bilayer of GaSe-type Ga2SSe (S-Ga-Ga-Se from the bottom) on HfS2 with its upper layer shifted 1/6 of the cell's long diagonal from AbC CbbC stacking, sites lettered from the bottom, anions in capitals, strained to a common lattice, AbC AccA is at 1/3 | r²SCAN+rVV10 (remark: not checked against measurements) | energy relative to AbC AccA stacking 43.23 meV per unit cell | distance from the top atomic plane of the lower layer to the bottom atomic plane of the upper layer 3.443 Å | Δφ (electrostatic potential in vacuum, above minus below) 286.3 mV
a bilayer of GaSe-type Ga2SSe (S-Ga-Ga-Se from the bottom) on PtSe2 in AbC CbbC stacking, sites lettered from the bottom, anions in capitals, strained to a common lattice | optB86b-vdW (remark: not checked against measurements; sensitive to the choice of valence shells) | energy relative to AbC AccA stacking 80.21 meV per unit cell | distance from the top atomic plane of the lower layer to the bottom atomic plane of the upper layer 3.758 Å
antiparallel (AP) GaSe-type AlS on HfS2, stacked AbC BaaB from bottom to top, sites lettered from the bottom, anions in capitals, strained to a common lattice | r²SCAN+rVV10 (remark: not checked against measurements) | energy relative to AbC AccA stacking 10.19 meV per unit cell | distance from the top atomic plane of the lower layer to the bottom atomic plane of the upper layer 3.209 Å | Δφ (electrostatic potential in vacuum, above minus below) 17.0 mV | in-plane rigid-layer mode frequency 14.6 cm-1 | interlayer breathing frequency ωLB in the rigid-layer model 34.5 cm-1 | net number of electrons transferred per unit area from the lower layer to the upper layer -0.35 ×10¹² cm⁻²
a bilayer of GaSe-type Ga2SeTe (Se-Ga-Ga-Te from the bottom) on SnSe2 midway between AbC AccA and AbC BaaB stacking, sites lettered from the bottom, anions in capitals, strained to a common lattice | DFT-LDA (remark: not checked against measurements; rough, as the gap is nearly or fully closed) | energy relative to AbC AccA stacking 19.35 meV per unit cell | distance from the top atomic plane of the lower layer to the bottom atomic plane of the upper layer 3.075 Å | Δφ (electrostatic potential in vacuum, above minus below) 552.4 mV
bilayer of GaSe-type GaInS2 (S-Ga-In-S from the bottom) on SnS2 in AbC CbbC stacking, sites lettered from the bottom, anions in capitals, strained to a common lattice | rev-vdW-DF2 (remark: not checked against measurements) | energy relative to AbC AccA stacking 74.96 meV per unit cell | distance from the top atomic plane of the lower layer to the bottom atomic plane of the upper layer 3.704 Å | Δφ (electrostatic potential in vacuum, above minus below) -318.6 mV
bilayer of GaSe-type Ga2SeTe (Te-Ga-Ga-Se from the bottom) on ZrSe2 in AbC BaaB stacking, sites lettered from the bottom, anions in capitals, strained to a common lattice | optB86b-vdW (remark: not checked against measurements; rough, as the gap is nearly or fully closed; sensitive to the choice of valence shells) | energy relative to AbC AccA stacking 23.11 meV per unit cell | distance from the top atomic plane of the lower layer to the bottom atomic plane of the upper layer 3.307 Å
bilayer of GaSe-type GaInS2 (S-In-Ga-S from the bottom) on HfSe2 midway between AbC AccA and AbC BaaB stacking, sites lettered from the bottom, anions in capitals, strained to a common lattice | DFT-LDA (remark: not checked against measurements) | energy relative to AbC AccA stacking 23.40 meV per unit cell | distance from the top atomic plane of the lower layer to the bottom atomic plane of the upper layer 3.026 Å | Δφ (electrostatic potential in vacuum, above minus below) 354.0 mV
bilayer of GaSe-type GaInSe2 (Se-In-Ga-Se from the bottom) on ZrSe2 midway between AbC AccA and AbC BaaB stacking, sites lettered from the bottom, anions in capitals, strained to a common lattice | HSE06-D3(BJ) on r²SCAN+rVV10 geometries (remark: not checked against measurements; sensitive to the layer spacing, which this method didn't relax) | energy relative to AbC AccA stacking 31.51 meV per unit cell
bilayer of GaSe-type GaInS2 (S-In-Ga-S from the bottom) on SnSe2 with its upper layer shifted 1/6 of the cell's long diagonal from AbC CbbC stacking, sites lettered from the bottom, anions in capitals, strained to a common lattice, AbC AccA is at 1/3 | r²SCAN+rVV10 (remark: not checked against measurements) | energy relative to AbC AccA stacking 44.42 meV per unit cell | distance from the top atomic plane of the lower layer to the bottom atomic plane of the upper layer 3.506 Å | Δφ (electrostatic potential in vacuum, above minus below) 335.8 mV
a bilayer of GaSe-type GaInSe2 (Se-Ga-In-Se from the bottom) on SnSe2 with its upper layer shifted 1/6 of the cell's long diagonal from AbC CbbC stacking, sites lettered from the bottom, anions in capitals, strained to a common lattice, AbC AccA is at 1/3 | r²SCAN+rVV10 (remark: not checked against measurements) | energy relative to AbC AccA stacking 49.63 meV per unit cell | distance from the top atomic plane of the lower layer to the bottom atomic plane of the upper layer 3.602 Å | Δφ (electrostatic potential in vacuum, above minus below) -219.4 mV
bilayer of GaSe-type GaInS2 (S-Ga-In-S from the bottom) on PtSe2 in AbC BaaB stacking, sites lettered from the bottom, anions in capitals, strained to a common lattice | r²SCAN+rVV10 (remark: not checked against measurements) | energy relative to AbC AccA stacking -2.48 meV per unit cell | distance from the top atomic plane of the lower layer to the bottom atomic plane of the upper layer 3.106 Å | Δφ (electrostatic potential in vacuum, above minus below) -358.5 mV | in-plane rigid-layer mode frequency 15.4 cm-1 | interlayer breathing frequency ωLB in the rigid-layer model 26.1 cm-1 | net number of electrons transferred per unit area from the lower layer to the upper layer -1.29 ×10¹² cm⁻²